When iron-cobalt-boron metallic glass (53 at.% Fe, 17 at.% Co and 30 at.% B) is calculated with DFT (r2SCAN) (remark: a learned potential made the glass), the mass per unit volume is 7.348 g/cm^3, the average coordination number is 12.1, the mean bond length ⟨d⟩ is 2.405 Å and the formation energy per atom (E_form) is -0.0296 eV per atom.

We ran r²SCAN+rVV10 on a-Zn-W-Si-Ge-O (cation ratio Zn:W:Si:Ge = 50:20:18:12) (remark: a learned potential made the glass) and found that its mass per unit volume is 5.072 g/cm^3, its modulus of elasticity in tension is 64.8 GPa, its average cation CN is 4.38, its mean bond length ⟨d⟩ is 1.863 Å and its formation energy per atom (E_form) is -2.08 eV per atom.

When amorphous germanium-antimony-selenium (5 at.% Ge, 33 at.% Sb and 62 at.% Se) is calculated with r²SCAN+rVV10 (remark: a learned potential made the glass), the mass per unit volume is 5.041 g/cm^3, the modulus of elasticity in tension is 20.0 GPa, the mean bond length ⟨d⟩ is 2.595 Å and the formation energy per atom (E_form) is -0.193 eV per atom.

We ran r²SCAN+rVV10 on amorphous Pb50Ba45Bi5 oxide (remark: a learned potential made the glass) and found that its mass per unit volume is 6.990 g/cm^3, its modulus of elasticity in tension is 32.7 GPa, its average cation CN is 4.31, its mean bond length ⟨d⟩ is 2.510 Å and its formation energy per atom (E_form) is -1.94 eV per atom.

We ran r²SCAN+rVV10 on amorphous tin-germanium-antimony-tellurium (5 at.% Sn, 50 at.% Ge, 15 at.% Sb and 30 at.% Te) (remark: a learned potential made the glass) and found that its mass per unit volume is 5.638 g/cm^3, its modulus of elasticity in tension is 40.5 GPa, its average coordination number is 3.36, its mean bond length ⟨d⟩ is 2.674 Å and its formation energy per atom (E_form) is 0.0901 eV per atom.

We ran r²SCAN+rVV10 on amorphous Si71Al29 oxide (remark: a learned potential made the glass) and found that its mass per unit volume is 2.374 g/cm^3, its modulus of elasticity in tension is 74.1 GPa, its average cation CN is 4.05, its mean bond length ⟨d⟩ is 1.662 Å and its formation energy per atom (E_form) is -3.00 eV per atom.

We ran DFT (r2SCAN) on amorphous zirconium-copper-hafnium-nitrogen (34 at.% Zr, 22 at.% Cu, 19 at.% Hf and 25 at.% N) (remark: a learned potential made the glass) and found that its mass per unit volume is 8.752 g/cm^3, its average coordination number is 10.6, its mean bond length ⟨d⟩ is 2.806 Å and its formation energy per atom (E_form) is -0.832 eV per atom.

When amorphous Lu-doped HfO2 (13 cation % Lu) is calculated with r²SCAN+rVV10 (remark: a learned potential made the glass), the mass per unit volume is 9.516 g/cm^3, the modulus of elasticity in tension is 145 GPa, the average cation CN is 6.44, the mean bond length ⟨d⟩ is 2.126 Å and the formation energy per atom (E_form) is -3.74 eV per atom.

When amorphous Si90Ti10 oxide is calculated with a learned potential, the density (d) is 2.229 g/cm^3, the total atom concentration is 64.88 atoms/nm³ and the average cation coordination is 4.015.

When amorphous Ge25As9Se66 is calculated with a learned potential, the density (d) is 3.962 g/cm^3, the total atom concentration is 30.98 atoms/nm³ and the average coordination number is 2.602.

When a-Si23.4B14.4O49.8N12.4 is calculated with r²SCAN+rVV10 (remark: a learned potential made the glass), the mass per unit volume is 2.210 g/cm^3, the modulus of elasticity in tension is 69.2 GPa, the average cation CN is 3.57, the mean bond length ⟨d⟩ is 1.571 Å and the formation energy per atom (E_form) is -2.36 eV per atom.

We ran r²SCAN+rVV10 on amorphous germanium-tellurium (18 at.% Ge and 82 at.% Te) (remark: a learned potential made the glass) and found that its mass per unit volume is 5.471 g/cm^3, its modulus of elasticity in tension is 20.3 GPa, its average coordination number is 2.52, its mean bond length ⟨d⟩ is 2.732 Å and its formation energy per atom (E_form) is 0.0839 eV per atom.